According to r²SCAN on HSE06 geometries, C on N's site next to Ca on Al's site in wurtzite AlN (P63mc) (charge +1, spin 1/2, about Cs symmetry, nucleus: N with 4 Al at 1.87 to 1.90 Å, 5.18 Å from the atom with the most spin) (remark: this charge is never the stable one; in a test radical the isotropic part was over 25% off the all-electron value) has an isotropic part of the nitrogen-14 hyperfine tensor of -6.29 MHz and a ¹⁴N anisotropic hyperfine constant b (A∥ = a + 2b) of -2.76 MHz.

According to PBEsol on HSE06 geometries, Mo_Ga in wurtzite GaN (charge +2, spin 1/2, about Cs symmetry, nucleus: N with 1 Mo at 1.91 Å and 3 Ga at 2.01 to 2.05 Å, 1.91 Å from the atom with the most spin, mean of 2 alike) has an isotropic part of the nitrogen-14 hyperfine tensor of -2.17 MHz, a ¹⁴N anisotropic hyperfine constant b (A∥ = a + 2b) of 1.90 MHz, an e²Qq/h (¹⁴N) of 0.71 MHz and an atomic spin population (Voronoi partitioning) of 0.038 electrons.

At the r²SCAN on HSE06 geometries level, a N_O-N_O pair in cubic Y2O3 (Ia-3, no. 206) (charge +3, spin 1/2, about C1 symmetry, nucleus: N with 1 N at 1.18 Å and 3 Y at 2.42 to 2.78 Å, part of the defect, 1.18 Å from the atom with the most spin) (remark: in a test radical the isotropic part was over 25% off the all-electron value) shows an isotropic part of the nitrogen-14 hyperfine tensor of 16.1 MHz and a ¹⁴N anisotropic hyperfine constant b (A∥ = a + 2b) of 23.4 MHz.

At the PBEsol on HSE06 geometries level, Tc_Si in beta-Si3N4 (charge 0, spin 1/2, about Cs symmetry, nucleus: N with 2 Si at 1.71 Å and 1 Tc at 2.02 Å, 2.02 Å from the atom with the most spin) shows an isotropic part of the nitrogen-14 hyperfine tensor of -4.58 MHz, a ¹⁴N anisotropic hyperfine constant b (A∥ = a + 2b) of 0.90 MHz, an e²Qq/h (¹⁴N) of -2.20 MHz and an atomic spin population (Voronoi partitioning) of 0.028 electrons.

According to r²SCAN on HSE06 geometries, a Si_B-Si_B pair in cubic BN (charge +1, spin 1/2, about C2v symmetry, nucleus: N with 3 B at 1.55 to 1.57 Å and 1 Si at 1.70 Å, 1.7 Å from the atom with the most spin, mean of 4 alike) (remark: in a test radical the isotropic part was over 25% off the all-electron value) has an isotropic part of the nitrogen-14 hyperfine tensor of 18.2 MHz and a ¹⁴N anisotropic hyperfine constant b (A∥ = a + 2b) of 1.84 MHz.

At the HSE06 level, a Ca_Hf-N_O pair in monoclinic HfO2 (charge -2, spin 1/2, on the O site with 4 Hf at a mean 2.20 Å, about C1 symmetry, nucleus: N with 3 Hf at 2.14 to 2.19 Å and 1 Ca at 2.48 Å, part of the defect and with the most spin) shows an isotropic part of the nitrogen-14 hyperfine tensor of 17.9 MHz, a ¹⁴N anisotropic hyperfine constant b (A∥ = a + 2b) of 37.2 MHz, an e²Qq/h (¹⁴N) of 6.01 MHz, a quadrupole asymmetry parameter of 0.03, an atomic spin population (Voronoi partitioning) of 0.835 electrons and a s-orbital spin population in the atom's PAW sphere of 0.017 electrons.

At the DD-PBE0 on HSE06 geometries level, a Mg_In-N_O pair in bixbyite In2O3 (charge +2, spin 1, on the In site with 6 O at a mean 2.19 Å, about C1 symmetry, nucleus: N with 1 O at 1.26 Å, 1 Mg at 2.33 Å and 2 In at 2.51 to 2.55 Å, part of the defect and with the most spin) shows an isotropic part of the nitrogen-14 hyperfine tensor of 18.6 MHz, a ¹⁴N anisotropic hyperfine constant b (A∥ = a + 2b) of -17.4 MHz, an e²Qq/h (¹⁴N) of 1.89 MHz and an atomic spin population (Voronoi partitioning) of 1.238 electrons.

According to HSE06, an Al_Si-Al_Si pair in sinoite (Si2N2O) (charge -1, spin 1/2, about C1 symmetry, nucleus: N with 2 Si at 1.68 to 1.70 Å and 1 Al at 1.82 Å, 2.85 Å from the atom with the most spin) has an isotropic part of the nitrogen-14 hyperfine tensor of 6.03 MHz, a ¹⁴N anisotropic hyperfine constant b (A∥ = a + 2b) of 1.99 MHz, an e²Qq/h (¹⁴N) of -1.49 MHz, a quadrupole asymmetry parameter of 0.80, an atomic spin population (Voronoi partitioning) of 0.036 electrons and a s-orbital spin population in the atom's PAW sphere of 0.003 electrons.